DFT results

CaPtCuGa2 in I-4m2, no. 119; PET-OMAD-S (machine-learned potential); energy of formation: -0.56 eV/atom
CaLaY2C8 in Imma, no. 74; PET-OMAD-S (machine-learned potential); bulk modulus: 100 GPa
BaIrO3 in C2/c, no. 15; SevenNet-l3i5 (machine-learned potential); energy of formation: -1.56 eV/atom
Li2PdBr6 in P-31m, no. 162, neutral hydrogen in an interstitial position, calculated in a cell of 27 atoms; r2SCAN+D3(BJ); largest shift of a host atom: 0.509 Å
BaCaCdAsBi in Cmc2_1, no. 36, (100) face, 4.6 Å slab; HSE06; calculated band gap: 1.29 eV
SrCa3Au8Al4 in Imm2; r2SCAN; density: 9.043 g/cm³; mean distance to the nearest neighbour: 2.766 Å; lattice constant a: 4.457 Å; lattice constant b: 20.17 Å; lattice constant c: 7.727 Å; mean distance from Ca to its 8 nearest neighbours: 3.157 Å
Zr3ZnO in Cmcm, no. 63, (110) face, 6.5 Å slab; LDA; density of states within about 0.2 eV of the Fermi level: 1.117 states/eV per atom
Y4SiGeS2 in I-4m2, no. 119, (100) face, 8.5 Å slab; MACE-MPA-0 (machine-learned potential); surface energy: 0.80 J/m2
Na2NiPbO4 in P2/m, no. 10, fluorine on the oxygen site (next to 3 Na, 2 Ni and 1 Pb), dopant: F, 6.25%; mTASK; net spin moment of the cell: 8.997 μB; largest spin moment on one atom: 1.741 μB
CaCu9Cd2 in P4/mbm, no. 127, (100) face, 8.3 Å slab; PBEsol; surface energy: 1.50 J/m2
MnRh2Al3 in P4/mmm; r2SCAN (remark: doubtful); elastic constant C44: 125.3 GPa; Poisson's ratio (Hill average): 0.235; longitudinal speed of sound in a polycrystal: 6.341 km/s; transverse speed of sound in a polycrystal: 3.730 km/s; elastic Debye temperature: 518.7 K
Y6NiBr10 in P-1, no. 2, selenium on the bromine site (site 4 of 5), sublattice concentration 1/20; N12 (remark: doubtful: it includes the strain energy of another functional's geometry); substitution energy: 0.86 eV
Co4P4Te3Se in Pc; r2SCAN; bulk modulus: 123 GPa
YZrN2 in P4/mmm, no. 123, titanium on the yttrium site, sublattice concentration 1/8; PBEsol; substitution energy: 0.29 eV
Ni2AuSn4 in R-3m, no. 166, (11-20) face, 8.4 Å slab; PBEsol; surface energy: 0.99 J/m2
ScZrZn2 in Cmcm, no. 63, (010) face, 14.0 Å slab; PBEsol; surface energy: 1.64 J/m2